Calculated properties

1. TiSi2 (space group Cmcm), Nb on Si's site, the lowest of the inequivalent sites: r2SCAN Bader charge of Nb 0.45 e, magnetic moment of Nb 0 μB, relaxation volume 10.0 Å³, shortest Nb-Si distance 2.62 Å, shortest Nb-Ti distance 2.67 Å
2. Nb atom dissolved interstitially in amorphous TaC, relaxed from the largest voids, site-averaged: r2SCAN (remark: a learned potential made the glass) Bader charge of Nb (at the easiest hop's saddle) 1.26 e, Bader volume of Nb (at the easiest hop's saddle) 14.0 Å³, magnetic moment of Nb (at the easiest hop's saddle) 0 μB, distance from Nb to its nearest atom (at the easiest hop's saddle) 2.08 Å
3. niobium interstitial in hydrogenated silicon nitride glass (SiN:H), 20 at.% hydrogen, in charge state 0, mean value across supercells: r2SCAN (remark: the glass is a bond-switching model; charge or spin leaves the guest in some cells) Bader charge of Nb (at the transition state of migration) 1.59 e, net spin moment (at the transition state of migration) 1 μB, distance from Nb to its nearest atom (at the transition state of migration) 1.79 Å, strain energy of the glass (at the transition state of migration) 8.59 eV